(110) CrIrGa2 surface in Fm-3m, 8.5 Å thin film | PBEsol+DMFT | largest lasting moment of a d shell in the paramagnet 3.827 μB | largest instantaneous moment of a d shell 4.001 μB
Mo3ReS4Se4 in Pmm2, neutral v_{Se} (next to 3 Mo), 24 atoms/cell | PBEsol+DMFT | largest lasting moment of a d shell in the paramagnet 0.172 μB | largest instantaneous moment of a d shell 1.782 μB
HfMoO4 in I41/amd, Bi_{Mo}, 1 in every 4 substituted | PBEsol+DMFT | largest lasting moment of a d shell in the paramagnet 1.846 μB | largest instantaneous moment of a d shell 2.206 μB
RbTcF6 in R-3m | PBEsol+DMFT | largest lasting moment of a d shell in the paramagnet 1.823 μB | largest instantaneous moment of a d shell 2.163 μB
MnPt8 in I4/mmm | PBEsol+DMFT | largest lasting moment of a d shell in the paramagnet 3.960 μB | largest instantaneous moment of a d shell 4.064 μB
RuBiO4 in Cmcm | PBEsol+DMFT | largest lasting moment of a d shell in the paramagnet 0.734 μB | largest instantaneous moment of a d shell 1.787 μB | mass enhancement of the quasiparticles 1.671
MnNi3S4 in P-43m | PBEsol+DMFT | largest lasting moment of a d shell in the paramagnet 0.126 μB | largest instantaneous moment of a d shell 1.992 μB
RuFeSi in Cmcm | PBEsol+DMFT | largest lasting moment of a d shell in the paramagnet 1.214 μB | largest instantaneous moment of a d shell 2.029 μB